compound, case, functional, remark, result
O adatom on Ru(0001) precovered with 2.9 CH2CHCH2 per nm², lateral cell area: 1.02 nm², rev-vdW-DF2, -, "shortest interfacial O–Ru bond, adsorbate O to surface Ru 2.01 angstrom"
CH2 adsorbed on Si-terminated tetragonal WSi2(112) precovered with 4.8 CH3 per nm², 1.24 nm² cell, optB88-vdW//rev-vdW-DF2, the same calculation in rev-vdW-DF2 missed its lab check on clean surfaces; the surface itself rearranges, shift in adsorption energy vs. the clean surface (positive if weaker) 0.38 eV